When monoclinic titanium(II) oxide is calculated with r2SCAN+U, the vibrational free energy at 50 K is 65 meV/atom, the vibrational free energy at 100 K is 64 meV/atom, the vibrational free energy at 200 K is 58 meV/atom, the vibrational free energy at 298 K is 44 meV/atom, the vibrational free energy at 600 K is -35 meV/atom and the vibrational free energy at 1000 K is -196 meV/atom.
When Mn3V2O8 (Cmce) is calculated with r2SCAN+U, the u_rms(O) along a at 298 K is 0.089 Å, the r.m.s. amplitude of vibration of oxygen parallel to the b axis at 298 K is 0.088 Å and the r.m.s. amplitude of thermal vibration of O along the c-axis at T = 298 K is 0.089 Å.
We ran DFT-r2SCAN on Ho2AlSi2 (Immm) and found that its electron–phonon coupling constant λ is 0.38, its share of the total EPC constant due to the three lowest-frequency phonon branches is 21 %, its SC transition temperature with 4f magnetism ignored is 0.24 K, its superconducting transition temperature from an anisotropic calculation without 4f moments is 0.31 K, its McMillan estimate of Tc with the 4f electrons treated as non-magnetic is 0.29 K and its Allen–Dynes Tc neglecting 4f magnetic moments is 0.29 K.
We ran DFT-r2SCAN on SmIr2Si2 (I4/mmm) and found that its frequency of the highest phonon mode is 454 cm^-1, its mean phonon frequency is 219 cm^-1, its Debye temperature from the first moment of the phonon density of states is 420 K, its widest gap in the phonon density of states is 146 cm^-1, its zero-point energy is 40.7 meV/atom and its specific heat cv at 298 K is 0.188 J/g·K.
When indium(II) telluride (P-6m2) (T = 300 K) is calculated with r2SCAN+rVV10, the cubic-to-harmonic force ratio in percent at classical thermal displacements is 19, the four-phonon scattering as a percentage of all scattering of heat-carrying phonons is 17 and the 100 × κC/(κP + κC) is 1.
We ran r2SCAN+U on AgNiGaF6 (P-31c) and found that its volume is 13.5 Å³ per atom.
We ran DFT-r2SCAN on Y2WO6 (P212121) and found that its Froehlich coupling parameter of the electron polaron is 7.10 and its average LO phonon energy is 74 meV.
When Dy2OS2 (P2_1/c) (T = 300 K) is calculated with DFT-r2SCAN, the phonon frequency below which 50% of the heat is carried for a grain size of 100 nm is 55 cm^-1 and the phonon frequency below which 90% of the heat is carried for a grain size of 100 nm is 160 cm^-1.
We ran DFT-r2SCAN on lanthanum monosilicate (C2/c) (T = 300 K) and found that its frequency below which phonons contribute 50% of κL is 37 cm^-1 and its frequency below which phonons contribute 90% of κL is 262 cm^-1.
When gadolinium oxide bromide (P4/nmm) is calculated with r2SCAN+rVV10, the specific heat cv at 298 K is 0.259 J/g·K.
When hole transport in HfSnO4 (Cmmm) is calculated with r2SCAN with spin–orbit coupling, the S at carrier concentration 1e+18 cm⁻³ and T = 900 K is 723 uV/K, the S at carrier concentration 1e+19 cm⁻³ and T = 900 K is 525 uV/K, the S at carrier concentration 1e+20 cm⁻³ and T = 900 K is 329 uV/K and the S at carrier concentration 1e+21 cm⁻³ and T = 900 K is 155 uV/K.
We ran r2SCAN+U and PBEsol+U on AlW3O8 (P-1) and found that its largest ωLO among the polar modes is 837 cm^-1.